According to AFQMC on cohesion (against r2SCAN+rVV10), TlI-type tin monosulfide has an auxiliary-field quantum Monte Carlo correction to the cohesive energy of -0.04 eV atom⁻¹.
At the AFQMC on cohesion (with the RPA's size correction) level, Nowotny–Juza lithium zinc nitride shows an auxiliary-field QMC cohesive energy E_coh of 3.01 eV atom⁻¹ and a correlation share of E_coh of 54 %.
According to HSE, cubic pyrochlore scandium pyrogermanate has a calculated electronic band gap of 5.60 eV.
According to r²SCAN, PbCdF6 [R-3] has an incompressibility of 18 GPa.
At the r²SCAN level, MnNi2 [P4/mmm, no. 123] shows an incompressibility of 176 GPa.
According to AFQMC on the volume (with the RPA's size correction), CdGaAlTe4 [I-4, no. 82] has an AFQMC bulk modulus of 34.4 GPa, an AFQMC equilibrium volume of 31.96 A^3/atom and a ΔV/V (AFQMC − DFT) of -2.8 %.
According to r²SCAN, the Au6Ga5 (40-1) surface [Cm, no. 8] has a surface formation energy of 0.61 J/m².
At the r2SCAN+DMFT at 600 K with a fixed double counting, paramagnetic level, Nb4V2Si5 [Ibam] shows a paramagnetic DMFT band gap of 0.0 eV, a DMFT mass enhancement 1/Z of 1.14, a Sommerfeld constant per formula unit calculated within DMFT of 16.8 mJ/(mol K²), a largest unscreened (instantaneous) local moment along one axis within DMFT of 1.80 Bohr magnetons and a DMFT long-time local moment along one axis in the paramagnetic state, maximum over sites of 0.15 Bohr magnetons.
According to r²SCAN, MgAu2SnS4 [P-42m, no. 111] has a mass density of 5.89 g/cm³, an E_hull (compound itself excluded from the hull) of 177 meV/atom and an energy of cohesion of 3.42 eV atom⁻¹.
According to HSE, Sb2TeSe2 [C2/m, no. 12] has a calculated smallest direct band-gap energy Eg,dir of 0.81 eV.
At the r2SCAN+rVV10 level, the ZnSnSbP (11-1) surface [Cc, no. 9] (remark: may be polar) shows a surface formation energy of 0.80 J/m².
According to r2SCAN+rVV10, Ca8Bi4H2O [I4/mmm, no. 139] has a mean atomic volume of 24.7 A^3/atom.